Calculated properties

We ran B3LYP-D4/C-PCM with no outer waters on aqueous [Bi(NH3)(H2O)7]³⁺ (dodecahedral, singlet) and found that its bismuth–nitrogen bond distance for the ammine ligand is 2.430 Å, its distance from Bi to the nearest coordinated water oxygen is 2.506 Å and its longest Bi–OH2 bond length is 2.669 Å.